Formula & Symmetry & Case & Method & Remark & Result \\
\hline
TiNiSi$_2$ & - & (100)-oriented film, slab thickness of about 8 Å, surface indexed in the ordered cell & PBE & - & electron work function 4.28 eV \\
YZrCl2 & R3m & sheet, 2 layers & PBE+D3(BJ) & doubtful & electron work function 4.91 eV \\
YPtGa$_3$ & I$\bar{4}$m2 & neutral yttrium antisite on the platinum site, relative to the pure elements, supercell of 25 atoms & MACE-MPA-0 (machine-learned potential) & - & defect formation enthalpy ΔH$_f$ 2.31 eV \\
Rb$_3$KH$_2$F$_2$ & I4/mmm & neutral vacant hydrogen site, relative to the pure elements, supercell of 32 atoms & revPBE+D3(BJ) & doubtful: it includes the strain energy of another functional's geometry & defect formation enthalpy ΔH$_f$ 1.56 eV \\